Calculated properties

Compound & Symmetry & Case & Functional & Remark & Result \\
\hline
thallium cadmium indium bromide TlCdInBr6 & - & (11-20)-cut slab, ~10 Å thick & PBEsol & - & a-axis length 7.111 angstrom; b lattice parameter 12.15 angstrom; mean nearest-neighbour (NN) spacing 2.678 angstrom; thickness excluding van der Waals radii 10.65 angstrom \\
HgCd2S2Te (1 0 0) & #119 & film 6.5 angstroms in thickness & HSE06 & - & theoretical minimum direct band gap 1.619 eV \\
Sn3TiSSe7 & #6 & Sb(Se) center (site 3 of 7), substitution level 1/14 & r2SCAN+D3(BJ) & doubtful: a label or description may not fit the structure that was computed & energy of substitution 1.4 eV \\
Ba2SiSe3S2 & #8 & - & MACE-MPA-0 (machine-learned potential) & - & Θ_D (elastic) 157.2 K \\
barium gold indium germanide Ba2AuIn4Ge3 & #21 & Ga(Ge) center (4-fold site), substitution level 1/9 & HSE06 & - & energy of substitution -0.3 eV \\
Zr-Ir compound Zr3Ir & #121 & (1 0 1) surface, film 12.5 angstroms in thickness & LDA & - & electronic density of states near the Fermi level (within about 0.2 eV) 1.230 states/eV per atom \\
Pt-Ni compound PtNi3 & #166 & (10-10) surface, film 5.3 angstroms in thickness & r2SCAN+rVV10 & - & theoretical bandgap energy 0.0 eV \\
CrFe4Rh & F-43m & neutral Rh vacancy, 24-atom cell & r2SCAN & - & electronic density of states near the Fermi level (within about 0.4 eV) 1.086 states/eV per atom; spin polarisation in the vicinity of the Fermi level 12.27 %; max. atomic spin moment m_s 3.223 Bohr magnetons \\
Ti-Au compound TiAu9 & #12 & - & r2SCAN & - & a-axis length 9.131 angstrom; b lattice parameter 4.062 angstrom; lattice parameter c 9.341 angstrom \\
GeS2 & #122 & Mg(Ge) center, substitution level 1/10 & r2SCAN+rVV10 & - & M_tot per cell 2 Bohr magnetons; max. atomic spin moment m_s 0.218 Bohr magnetons \\
magnesium platinum oxide MgPtO3 & #161 & - & r2SCAN & - & directional harmonic mean hole mass ⟨1/m_h*⟩⁻¹ 1.710 mₑ \\
orthorhombic NiTiSi & - & neutral Ni(Ti) center, 24 atoms/cell & SOGGA & - & electronic density of states near the Fermi level (within about 0.4 eV) 0.681 states/eV per atom \\
La-Pd-Zn-Ga compound La2PdZn4Ga3 & #115 & neutral Ga(La) center, 30-atom supercell, referenced to the pure elements & r2SCAN & - & energy of formation 3.7 eV \\
Ga4NP2As & Cm & (010) surface, 7.4 Å film & r2SCAN+D4 & doubtful: it includes the strain energy of another functional's geometry & γ_surf 0.8 J/m^2 \\
RuPtNiAl3 & P4mm & (110) surface, 6.4 Å film & PBEsol & - & γ_surf 1.8 J/m^2 \\
Hf2NbC3 & I4/mmm & - & MVS & - & electronic density of states near the Fermi level (within about 0.2 eV) 0.203 states/eV per atom \\